Within PBE, orthorhombic CuCsCl3 (Pbcn) is found to have a density of 3.28 g/cm3, an E_hull (compound itself excluded from the hull) of 16 meV/atom and a cohesive energy (E_coh) of 2.88 eV/atom. Within r²SCAN, tetragonal Ag2SrO4 (I41/a) is found to have a density of 6.34 g/cm3, an E_hull (compound itself excluded from the hull) of -64 meV/atom and a cohesive energy (E_coh) of 3.81 eV/atom. tetragonal SnMgU (P4/nmm) was studied in PBE, where its density equals 8.27 g/cm3, its E_hull (compound itself excluded from the hull) equals 220 meV/atom, its cohesive energy (E_coh) equals 3.56 eV/atom and its density of states at the Fermi energy equals 1.93 per eV per atom. Within PBE, monoclinic Al4Be3O9 (Cm) is found to have a density of 3.41 g/cm3, an E_hull (compound itself excluded from the hull) of 108 meV/atom and a cohesive energy (E_coh) of 6.11 eV/atom. Within r²SCAN+U, triclinic MnNiLi2O4 (P1) is found to have a density of 4.69 g/cm3. orthorhombic ZnMnLiSb2 (I212121) was studied in r²SCAN, where its density equals 5.11 g/cm3, its E_hull (compound itself excluded from the hull) equals 141 meV/atom, its cohesive energy (E_coh) equals 2.50 eV/atom and its density of states at the Fermi energy equals 0.24 per eV per atom. orthorhombic NiAg3F6 (Pmma) was studied in r²SCAN+U, where its density equals 5.79 g/cm3 and its E_hull (compound itself excluded from the hull) equals 88 meV/atom. Within r²SCAN+D4, triclinic (C2H4O2)2(Cl2) (P-1) is found to have a density of 1.52 g/cm3 and an E_hull (compound itself excluded from the hull) of 315 meV/atom. Within r²SCAN, YbYH3 (Fd-3m) is found to have a density of 6.24 g/cm3, an E_hull (compound itself excluded from the hull) of 69 meV/atom, a cohesive energy (E_coh) of 3.25 eV/atom and a density of states at the Fermi energy of 0.68 per eV per atom. Within HSE06, tetragonal AlMg2Li4Si (P-4m2) is found to have a density of 1.60 g/cm3 and an E_hull (compound itself excluded from the hull) of 36 meV/atom. Experimentally, VO2 (P21/c) has a density of 4.68 g/cm³. VO2(M1) (P21/c) was studied in r²SCAN+U+rVV10, where its density equals 4.68 g/cm3 and its E_hull (compound itself excluded from the hull) equals -23 meV/atom. Within r²SCAN+rVV10, triclinic GaCuRb2I6 (P1) is found to have a density of 4.31 g/cm3, an E_hull (compound itself excluded from the hull) of 53 meV/atom and a cohesive energy (E_coh) of 2.66 eV/atom. Eu3(PO4)2 (R-3m) was studied in PBE, where its density equals 6.26 g/cm3 and its cohesive energy (E_coh) equals 5.69 eV/atom. orthorhombic Sc3Co2F15 (Amm2) was studied in r²SCAN+U, where its density equals 2.87 g/cm3 and its E_hull (compound itself excluded from the hull) equals 28 meV/atom. Within PBE, rhombohedral Co9Pr2B6 (R-3m) is found to have a density of 7.48 g/cm3, an E_hull (compound itself excluded from the hull) of 79 meV/atom and a density of states at the Fermi energy of 0.36 per eV per atom. Within r²SCAN+rVV10, tetragonal BeSiSe3 (I-42d) is found to have a density of 4.30 g/cm3, an E_hull (compound itself excluded from the hull) of 41 meV/atom and a cohesive energy (E_coh) of 4.00 eV/atom. trigonal MgCuLiF6 (P-31c) was studied in r²SCAN, where its density equals 3.86 g/cm3, its E_hull (compound itself excluded from the hull) equals 28 meV/atom and its cohesive energy (E_coh) equals 4.09 eV/atom. Within r²SCAN, hexagonal BePd3Ca2 (P63/mmc) is found to have a density of 6.40 g/cm3, an E_hull (compound itself excluded from the hull) of 28 meV/atom, a cohesive energy (E_coh) of 3.98 eV/atom and a density of states at the Fermi energy of 0.34 per eV per atom. When CaO6H4 (α, monoclinic) is measured, the density is 2.553 g/cm³ (X-ray density). Within r²SCAN, triclinic CaO6H4 (P-1) (no spin) is found to have a density of 1.91 g/cm3 and a cohesive energy (E_coh) of 3.52 eV/atom. tetragonal Pt5ScGe (P4/mmm) was studied in r²SCAN, where its density equals 16.09 g/cm3, its E_hull (compound itself excluded from the hull) equals -52 meV/atom, its cohesive energy (E_coh) equals 6.06 eV/atom and its density of states at the Fermi energy equals 0.30 per eV per atom. NaV3O8 (P21/m) was studied in r²SCAN+U, where its density equals 3.38 g/cm3 and its E_hull (compound itself excluded from the hull) equals -15 meV/atom. monoclinic CrKCl3 (P21/c) was studied in r²SCAN+rVV10, where its density equals 2.75 g/cm3, its E_hull (compound itself excluded from the hull) equals -16 meV/atom and its cohesive energy (E_coh) equals 3.55 eV/atom. tetragonal ZnBiO2Br (P4mm) was studied in optB86b-vdW, where its density equals 6.73 g/cm3 and its E_hull (compound itself excluded from the hull) equals 61 meV/atom. rhombohedral SiNH6I (R3m) was studied in r²SCAN+D4, where its density equals 1.60 g/cm3. Within r²SCAN, HfVGe (I4/mmm) is found to have a density of 10.17 g/cm3 and a density of states at the Fermi energy of 0.46 per eV per atom. trigonal U2BN (P-3m1) was studied in r²SCAN, where its density equals 14.40 g/cm3, its cohesive energy (E_coh) equals 6.30 eV/atom and its density of states at the Fermi energy equals 0.869 per eV per atom. FeAuS2 (I-42d) was studied in r²SCAN, where its density equals 6.48 g/cm3, its E_hull (compound itself excluded from the hull) equals 101 meV/atom and its cohesive energy (E_coh) equals 3.79 eV/atom. Within r²SCAN, BaYCuCoO5 (P4mm) is found to have a density of 6.28 g/cm3, an E_hull (compound itself excluded from the hull) of 14 meV/atom and a cohesive energy (E_coh) of 5.51 eV/atom. monoclinic V4MnO5 (C2/m) was studied in r²SCAN+U, where its density equals 5.52 g/cm3 and its E_hull (compound itself excluded from the hull) equals 30 meV/atom. Within PBE, hexagonal NiCo3 (P63/mmc) is found to have a density of 8.99 g/cm3, an E_hull (compound itself excluded from the hull) of -24 meV/atom, a cohesive energy (E_coh) of 4.98 eV/atom and a density of states at the Fermi energy of 0.61 per eV per atom. Within r²SCAN, Li3RhCd3Ge (Pmm2) is found to have a density of 6.70 g/cm3, a cohesive energy (E_coh) of 2.47 eV/atom and a density of states at the Fermi energy of 0.31 per eV per atom. Within r²SCAN, orthorhombic Ni2CrB4 (Immm) is found to have a density of 6.43 g/cm3, an E_hull (compound itself excluded from the hull) of 11 meV/atom, a cohesive energy (E_coh) of 5.66 eV/atom and a density of states at the Fermi energy of 0.33 per eV per atom.